Simulation summary

Compound  Theory  Remark  k_edge per path for hopping along the step foot (T = 25 °C) [s⁻¹]  k_edge per path for hopping along the step foot (T = 100 °C) [s⁻¹]  k_edge per path for hopping along the step foot (T = 250 °C) [s⁻¹]  k_edge per path for hopping along the step foot (T = 400 °C) [s⁻¹]
isolated Pd adatom at the B-type step (triangular microfacet) on Cu(111)  transition-state theory on r²SCAN+rVV10  this method missed its lab check on barriers  330000  7.6e+06  2.7e+08  2e+09
a single Sb adatom at a B step (with a triangular microfacet) of Rh(111)  transition-state theory on r²SCAN+rVV10 with PBEsol's prefactor  this method missed its lab check on barriers; the slab's magnetism may be an artefact  60  7600  1.9e+06  4e+07
a single Ti adatom at a B step (with a triangular microfacet) of Ag(111)  transition-state theory on PBEsol with r²SCAN+rVV10's prefactor  the same calculation in r2SCAN+rVV10 missed its lab check on barriers; the adatom is metastable, as it's lower once it enters or rearranges the surface  5.2e+07  4.5e+08  5.3e+09  2.1e+10
a single Sb adatom at an A step (with a square microfacet) of Hf(0001)  transition-state theory on r²SCAN+rVV10 with PBEsol's prefactor  this method missed its lab check on barriers; the program warned about an electronic state; the slab's magnetism may be an artefact  2.6e+07  2.4e+08  3.1e+09  1.3e+10